Calculated properties

compound & space group & functional & remark & highest phonon wavenumber at q = 0 (without LO–TO splitting) [cm-1] \\
\hline
CsBaF3 & #161 & r2SCAN & without LO-TO splitting & 377 \\